DFT results

ωB97X-D3(BJ) run on gaseous HfMe(NMe2)2, name: bis(dimethylamido)(methyl)hafnium finished: net Hirshfeld charge on the Hf atom = 0.55 e, sum of Hirshfeld atomic charges over the CH3 ligand = -0.24 e, Hirshfeld charge per dimethylamido ligand = -0.15 e, integrated spin density on the Hf atom (Hirshfeld partitioning) = 0.92, Hirshfeld-partitioned spin population of the methyl fragment = 0.03, Hirshfeld (stockholder) spin population of each dimethylamido moiety = 0.02
r2SCAN meta-GGA run on amorphous ternary oxide containing indium and gallium in a mole ratio of 1 to 1, O atom (bonded to 2 In and 2 Ga at 1.93 to 2.25 Å), no defects, quench #1 (remark: such values missed their lab check; a learned potential made the glass) finished: ¹⁷O NMR quadrupolar coupling parameter C_Q = -3.02 MHz, EFG asymmetry parameter η = 0.84
r²SCAN ΔSCF on r²SCAN+rVV10 geometries run on bare Si(100), with buckled dimers (p(2×2)), surface Si atom (bonded to 3 Si, and to Cl of the adsorbate; 0.3 Å below the adsorbate-free surface's top heavy atom) beside reacted SiHCl3 (split into Cl2HSi (on Si) and Cl (on Si)), coverage 0.85 per nm² (remark: its lab check passed, but had no case like this; other products may be lower) finished: Si 2p3/2 core-electron binding energy (CEBE) from the adsorbate-free substrate's vacuum level on a scale anchored to one measured line = 105.11 eV, XPS chemical shift of Si 2p3/2 from the substrate component = 0.87 eV, initial-state component of the Si 2p3/2 binding energy shift with respect to the substrate line = 0.66 eV, Si 2p3/2 core-level shift from the substrate line (final-state part only) = 0.21 eV
r2SCAN meta-GGA run on NiAl (Pm-3m), N-O pair (N off-centre on a vacant Ni site and O off-centre on a vacant Ni site), CsCl type structure, 108-site supercell, 2.43 Å apart, on lattice sites 2.86 Å apart, sharing 2 host neighbours, N beside 1 Ni and 4 Al, O beside 4 Al finished: minimum O-Al distance = 1.88 Å, offset Δr(O) from the lattice site = 1.08 Å
HSE06 hybrid DFT run on sinoite (Si2ON2), Ag(i) defect, each chemical potential set to the energy per atom of the pure element (remark: a lower state may be missing; not checked against measurements) finished: formation energy ΔEf with the Fermi level at the center of the bandgap = 2.60 eV, thermodynamically stable charge state at EF = E_VBM + Eg/2 = 1 e, ΔEf(q = +1) with the Fermi energy at the VBM = -0.70 eV, ΔEf(q = -1) with the Fermi energy at the VBM = 9.27 eV
r2SCAN meta-GGA run on PtAl2 (Fm-3m), Cl on Al's site finished: relaxation volume V_rel calculated with a supercell of 192 lattice sites = 6.9 Å³, shortest defect–Pt distance = 2.68 Å, net atomic charge of the Cl defect atom from Bader analysis = -0.54 e
r2SCAN meta-GGA run on non-crystalline In–Ga–Zn oxide with [In]:[Ga]:[Zn] = 1:1:4, In atom (bonded to 5 O; 3.75 Å from the defect) at interstitial H (charge -1; as a hydroxyl; nearest metals Zn at 2.3 Å, In at 2.6 Å, Ga at 2.7 Å, In at 2.8 Å and Ga at 2.8 Å) (remark: such values missed their lab check, which had only other elements; a learned potential made the glass; it may ionize in a larger cell; metals trap two of the electrons, and in HSE06 such forms are almost never as stable as charge +1) finished: C_Q (e²qQ/h) of ¹¹⁵In = -222 MHz, EFG asymmetry parameter η = 0.59
transition-state theory on r²SCAN+rVV10 run on a single Cu adatom at a close-packed step, with Mg in every second site of its edge, of Cu(100) (remark: this method missed its lab check on barriers; the search for paths was incomplete; the adatom is metastable, as it's lower once it enters or rearranges the surface; the added element's arrangement is assumed; the prefactor is assumed, and may be tenfold off) finished: kex,down per path (T = 25 °C) = 2.8e+09 s⁻¹, kex,down per path (T = 100 °C) = 1.2e+10 s⁻¹, kex,down per path (T = 250 °C) = 6.1e+10 s⁻¹, kex,down per path (T = 400 °C) = 1.5e+11 s⁻¹
PBEsol ΔSCF on r²SCAN+rVV10 geometries run on bare (100)-oriented germanium surface with asymmetric dimers in a primitive (2×2) pattern, C atom (bonded to H and 2 O) of intact adsorbed HCOOH, θ = 0.78 nm⁻² (remark: less sure, as electrons probably drifted into a level that the hole pulls down) finished: C 1s core-electron binding energy (CEBE) from the adsorbate-free substrate's vacuum level on a scale anchored to one measured line = 293.13 eV
transition-state theory on RPBE with r²SCAN+rVV10's prefactor run on Cu monomer on the bare WC(0001) surface with W termination (remark: the same calculation in r2SCAN+rVV10 missed its lab check on barriers) finished: surface-diffusion hop rate per path, lowest-barrier direction, 25 °C = 3.1e+09 s⁻¹, surface-diffusion hop rate per path, lowest-barrier direction, 100 °C = 1.2e+10 s⁻¹, surface-diffusion hop rate per path, lowest-barrier direction, 250 °C = 5.4e+10 s⁻¹
DFT-LDA run on polar orthorhombic (Pca21) ZrO2 with Ce on 6.25% of the cation sites, (001) film at -1% biaxial strain, one quasi-random Zr30Ce2O64 cell, single domain, axis 1 the long one and 3 along the polarization as counted from fluorite (remark: not checked against measurements) finished: stiffness tensor element c44 = 85 GPa, stiffness tensor element c55 = 92 GPa, stiffness tensor element c66 = 131 GPa
RPBE//r²SCAN+rVV10 run on hydroxylated rutile SnO2(110), with 4.7 terminal OH and 4.7 bridging OH per nm², after adsorbing 0.8 HF per nm², in-plane supercell area: 1.29 nm2 (remark: sensitive to the slab's thickness) finished: modification-induced vacuum level shift, measured against the potential deep inside the slab = 0.09 eV